| formula | space group | theory | volume [Å³ per atom] |
|---|---|---|---|
| SiGe₂ | Pnnm, orthorhombic | PBEsol | 17.8 |
| PtCuAl₂ | I4/mmm, tetragonal | PBEsol | 13.6 |